r²SCAN run on Hf2Ni6Be11 in R-3m finished: volume = 9.9 Å³ per atom
r²SCAN run on Cs2HgSnF6 in Fm-3m finished: volume = 23.4 Å³ per atom
r²SCAN run on Rb4Cu5O10 in Fmmm finished: energy of formation = -1.00 eV per atom
r²SCAN run on YV4P2 in P42/mnm finished: calculated band gap = 0.00 eV